DFT results

Zn4Cu2Sr9O14 (C2/m, No. 12) by r²SCAN -> main Raman peak position 588 1/cm, area percentage of the strongest Raman peak 13, Raman efficiency of the strongest peak 24 ×10⁻⁹ per cm per sr, Raman scattering efficiency dS/dΩ summed over all modes 180 ×10⁻⁹ per cm per sr, average ion-clamped dielectric constant 3.92
Ba4Bi2O (I4mm) by r2SCAN+rVV10 -> mean Ba on-site force constant 56 N/m, mean Bi on-site force constant 53 N/m, mean O on-site force constant 61 N/m
SnCdAg2SeS3 (Cm, No. 8) by r2SCAN with spin–orbit coupling (remark: The undoped crystal's own electrons and holes change the coefficient by 10 μV/K or more up to 10¹⁸ per cm³ at 600 K and up to 10¹⁹ at 900 K, and the second set's often at heavier doping and lower temperature too. Those values, of which some even have their sign reversed, hang on the gap, and on giving electrons and holes the same relaxation time. r2SCAN usually makes a gap too narrow. HSE06 gives these bands a gap of 1.14 eV) -> undoped electrical conductivity over relaxation time along the best-conducting direction at 300 K 8.3e-05 ×10¹⁸ per Ω m s, undoped electrical conductivity over relaxation time along the best-conducting direction at 600 K 0.036 ×10¹⁸ per Ω m s, undoped electrical conductivity over relaxation time along the best-conducting direction at 900 K 0.35 ×10¹⁸ per Ω m s, undoped σ/τ along the second-best conducting axis at 300 K 6.5e-05 ×10¹⁸ per Ω m s, undoped σ/τ along the second-best conducting axis at 600 K 0.031 ×10¹⁸ per Ω m s, undoped σ/τ along the second-best conducting axis at 900 K 0.32 ×10¹⁸ per Ω m s
AgCuIn2Se4 (I-4), electrons by HSE06 with spin–orbit coupling -> S (300 K, doping 1e+18 cm⁻³) -191 uV/K, S (300 K, doping 1e+19 cm⁻³) -62 uV/K
NbO2 (niobium dioxide) (P21/c, No. 14) by r2SCAN with spin–orbit coupling (remark: The undoped crystal's own electrons and holes change the coefficient by 10 μV/K or more up to 10¹⁸ per cm³ at 300 K, up to 10²⁰ at 600 K and up to 10²¹ at 900 K, and the second set's often at heavier doping and lower temperature too. Those values, of which some even have their sign reversed, hang on the gap, and on giving electrons and holes the same relaxation time. r2SCAN usually makes a gap too narrow. HSE06 gives these bands a gap of 0.99 eV) -> electrical conductivity divided by relaxation time (undoped, third-best conducting axis, 300 K) 0.0028 ×10¹⁸ per Ω m s, electrical conductivity divided by relaxation time (undoped, third-best conducting axis, 600 K) 0.23 ×10¹⁸ per Ω m s, electrical conductivity divided by relaxation time (undoped, third-best conducting axis, 900 K) 1.1 ×10¹⁸ per Ω m s
HgCuAgSiSe4 (I-4, No. 82), T = 300 K by r²SCAN -> phononic part of the thermal conductivity for heat flow along the crystallographic a axis 0.67 W/mK, b-axis lattice thermal conductivity 0.67 W/mK, c-axis lattice thermal conductivity 0.56 W/mK
KSn4P3O12 (R3c, No. 161) by r²SCAN -> vibrational free energy at 50 K 78 meV/atom, vibrational free energy at 100 K 75 meV/atom, vibrational free energy at 200 K 62 meV/atom, vibrational free energy at 298 K 42 meV/atom, vibrational free energy at 600 K -52 meV/atom, vibrational free energy at 1000 K -230 meV/atom
Ba2SiSe2S2 (P21/m, No. 11) by r2SCAN+rVV10 -> mean Ba on-site force constant 61 N/m, mean Si on-site force constant 284 N/m, mean Se on-site force constant 119 N/m, mean S on-site force constant 112 N/m